Calculated properties

When a Sc_Y center in rocksalt YN [Fm3̄m] (1 in 16) is calculated with PBEsol, the substitution energy is 0.02 eV.
When orthorhombic VCu₂ [Immm] is calculated with r²SCAN, the lattice constant a is 2.455 Å, the lattice constant b is 3.879 Å, the lattice constant c is 7.564 Å, the density is 8.209 g/cm³, the mean distance to the nearest neighbour is 2.455 Å and the mean distance from V to its 12 nearest neighbours is 2.577 Å.
When a Heᵢ (q = 0) center in trigonal BaMnWO₆ [P312] (27-atom cell, from the pure elements) is calculated with PBEsol, the defect formation energy is 0.40 eV.
When the (010) surface of monoclinic ZnSnAsSb [Cc] (8.6 Å film) is calculated with HISS+SOC (remark: doubtful: it includes the strain energy of another functional's geometry), the surface energy is 0.61 J/m².
We ran PBEsol on the (110) surface of cubic BaCaZnIn [F4̄3m] (11.1 Å film) and found that its surface energy is 0.55 J/m².
We ran PBEsol on orthorhombic Co₅Ni₆Cu [Cmmm] and found that its density of states within about 0.4 eV of the Fermi level is 1.104 states/eV per atom, its spin polarisation near the Fermi level is -67.99 % and its largest spin moment on one atom is 1.757 μB.
When a sheet of ZrMoSe4 [Cm] (1 layer) is calculated with r2SCAN+D3(BJ), the cleavage energy is 0.42 J/m².
When the (100) surface of Ba3In2Ge2 [Immm] (11.2 Å film) is calculated with BEEF-vdW (remark: doubtful: it includes the strain energy of another functional's geometry), the surface energy is 0.65 J/m².
We ran r2SCAN+rVV10 on an ultrathin sheet of orthorhombic CoSeBr [Pmmn] (1 layer) and found that its cleavage energy is 0.29 J/m².
We ran HSE06 on a Vac_S (q = 0) center (site 3 of 6) in trigonal ordered Cd₀.₁₂₅Zn₀.₈₇₅S₀.₇₅Te₀.₂₅ [P3m1] (48-atom cell) and found that its mean outward shift of the defect site's first shell of neighbours is 0.032 Å and its largest shift of a host atom is 0.833 Å.
When the (001) surface of monoclinic LiRuO₃ [P2₁/m] (21.3 Å film) is calculated with PBEsol, the surface energy is 0.87 J/m².
We ran PBEsol on LaYAgCu [F-43m] and found that its elastic constant C44 is 24.06 GPa, its Poisson's ratio (Hill average) is 0.356, its longitudinal speed of sound in a polycrystal is 3.676 km/s, its transverse speed of sound in a polycrystal is 1.737 km/s and its elastic Debye temperature is 203.5 K.
We ran HISS on the (010) surface of orthorhombic Sc₆Ir₅Pt [Cmmm] (13.3 Å film) and found that its density of states within about 0.2 eV of the Fermi level is 0.494 states/eV per atom.
We ran PBEsol on a Zn_Al center in orthorhombic AuAl [Pnma] (12.5% Zn) and found that its density of states within about 0.4 eV of the Fermi level is 0.230 states/eV per atom.
We ran r2SCAN+SOC on an As_Si center (3-fold site) in monoclinic Hf₂Ni₂Si₃ [P2₁/m] (1 in 12) (remark: doubtful: it includes the strain energy of another functional's geometry) and found that its substitution energy is 0.81 eV.
We ran PBEsol on orthorhombic MgIn₂Y₃Zn₃ [Amm2] and found that its density of states within about 0.4 eV of the Fermi level is 0.532 states/eV per atom and its energy of mixing from MgYZn and InYZn in the P-62m structure is -28.45 meV/atom.